rev-vdW-DF2//r2SCAN+rVV10 predicts that tetrakis(dimethylamido)hafnium adsorbed on a full inhibitor layer of acetic acid (bound by AcOH + OH* → C2H3O2* + H2O; 5.7 per nm²), less one molecule per cell, on wurtzite CoO(0001) with 5.7 bridging OH per nm² (a model of native cobalt oxide) (1.40 nm² surface unit cell) (remark: not checked against measurements; this method nearly closes the oxide's gap) has a ΔE_ads for the molecularly adsorbed state (negative = stable) of -0.70 eV.
ωB97M-V//r2SCAN+rVV10 gives MoO2Cl2 adsorbed on a full inhibitor layer of (dimethylamino)trimethylsilane (bound by SiMe3(NMe2) + H* → SiC3H9* + C2H7N; 2.5 per nm²) on α-cristobalite SiO2(101) with 4.9 single silanols per nm² (1.63 nm² cell) (remark: not checked against measurements) a ΔE_ads for the molecularly adsorbed state (negative = stable) of -0.42 eV.
r2SCAN+rVV10 predicts that H2 adsorbed on Co(0001), with a full layer of H in fcc hollows (0.84 nm² cell) (remark: not checked against measurements) has a ΔE_ads for the molecularly adsorbed state (negative = stable) of -0.04 eV.
HSE06-D3(BJ)//r2SCAN+rVV10 gives (2,4-dimethylpentadienyl)(ethylcyclopentadienyl)ruthenium adsorbed on a full inhibitor layer of acetylacetone (enol) (bound by Hacac + NH2* → C5H7O2* + NH3; 3.4 per nm²) on a-Si₃N₄ with 4.3 NH₂/nm² and 4.3 NH/nm² (1.16 nm² surface unit cell) (remark: not checked against measurements; one patch of a glass that a learned potential made; the slab has a lower form) a ΔE_ads for the molecularly adsorbed state (negative = stable) of -0.75 eV.